{"formula": "In3GaGe4O14", "sg": "R-3m", "xc": "PBEsol", "speed of sound (shear waves, polycrystal) [km/s]": 3.508, "Debye temperature from elastic constants [K]": 537.5}
{"formula": "Sc3Hf2ZrIr6", "sg": "C2/m", "xc": "PET-MAD-S 1.6 (machine-learned potential)", "speed of sound (shear waves, polycrystal) [km/s]": 2.070, "Debye temperature from elastic constants [K]": 268.2}
{"formula": "Cu2TlBSe4", "sg": "I-4", "xc": "PBEsol", "speed of sound (shear waves, polycrystal) [km/s]": 2.034, "Debye temperature from elastic constants [K]": 247.6}
{"formula": "SbRuF6", "sg": "R-3", "xc": "PBEsol", "speed of sound (shear waves, polycrystal) [km/s]": 1.873, "Debye temperature from elastic constants [K]": 247.1}
{"formula": "BaSr3Li3AgAs4", "sg": "Cm", "xc": "PET-MAD-S 1.6 (machine-learned potential)", "speed of sound (shear waves, polycrystal) [km/s]": 2.690, "Debye temperature from elastic constants [K]": 302.8}
{"formula": "Al3InTe4", "sg": "Pm-3m", "xc": "PET-OMAD-S (machine-learned potential)", "speed of sound (shear waves, polycrystal) [km/s]": 2.127, "Debye temperature from elastic constants [K]": 240.1}
{"formula": "BeMg3Te3S", "sg": "Cm", "xc": "PBEsol", "speed of sound (shear waves, polycrystal) [km/s]": 2.138, "Debye temperature from elastic constants [K]": 237.2}
{"formula": "Hf2AlN", "sg": "Immm", "xc": "PBEsol", "speed of sound (shear waves, polycrystal) [km/s]": 2.820, "Debye temperature from elastic constants [K]": 374.7}
{"formula": "Cs4BaSr3Bi4", "sg": "I-42m", "xc": "PBE0+SOC", "speed of sound (shear waves, polycrystal) [km/s]": 1.157, "Debye temperature from elastic constants [K]": 103.0}
{"formula": "LaZnCd", "sg": "P6_3/mmc", "xc": "PBEsol", "speed of sound (shear waves, polycrystal) [km/s]": 1.945, "Debye temperature from elastic constants [K]": 225.5}
{"formula": "LiAgTa2O6", "sg": "R3", "xc": "PBEsol", "speed of sound (shear waves, polycrystal) [km/s]": 2.849, "Debye temperature from elastic constants [K]": 420.1}
{"formula": "CdHgZn3S5", "sg": "Imm2", "xc": "PBEsol", "speed of sound (shear waves, polycrystal) [km/s]": 2.215, "Debye temperature from elastic constants [K]": 266.8}
{"formula": "KNa2AuS2", "sg": "Pnnm", "xc": "N12", "speed of sound (shear waves, polycrystal) [km/s]": 1.560, "Debye temperature from elastic constants [K]": 171.5}
{"formula": "Sr6SiGeO2", "sg": "Imm2", "xc": "PBEsol", "speed of sound (shear waves, polycrystal) [km/s]": 2.370, "Debye temperature from elastic constants [K]": 269.5}
{"formula": "Y2ZrScSn4", "sg": "Cm", "xc": "PET-MAD-S 1.6 (machine-learned potential)", "speed of sound (shear waves, polycrystal) [km/s]": 2.697, "Debye temperature from elastic constants [K]": 302.4}
{"formula": "Zr2MgIn", "sg": "Pmmm", "xc": "HSE06", "speed of sound (shear waves, polycrystal) [km/s]": 2.649, "Debye temperature from elastic constants [K]": 314.7}